DFT results

When Au₂Ca₈Sn (C2/m) is calculated with DFT (r2SCAN), the principal component of the electric field gradient at the tin site is 9.59 ×10²¹ V/m² and the asymmetry parameter η of the Sn EFG tensor is 0.68.
When Ba₃IrO₆Sr (R3̄c) is calculated with DFT (r2SCAN), the principal component of the electric field gradient at the barium site is -15.4 ×10²¹ V/m², the asymmetry parameter η of the Ba EFG tensor is 0.54, the magnitude of the Ba quadrupole coupling constant is 87.7 MHz, the max. NQR freq. (Ba) is 45.9 MHz, the principal component of the electric field gradient at the strontium site is -18.1 ×10²¹ V/m² and the asymmetry parameter η of the Sr EFG tensor is 0.03.
When Ag9Zn2In (P4/mmm) is calculated with DFT (r2SCAN), the principal component of the electric field gradient at the indium site is -0.49 ×10²¹ V/m², the asymmetry parameter η of the In EFG tensor is 0.00, the magnitude of the In quadrupole coupling constant is 9.09 MHz and the max. NQR freq. (In) is 1.51 MHz.
We ran DFT (r2SCAN) on LaMgCuSn2 (I-4m2) and found that its principal component of the electric field gradient at the tin site is 15.1 ×10²¹ V/m² and its asymmetry parameter η of the Sn EFG tensor is 0.59.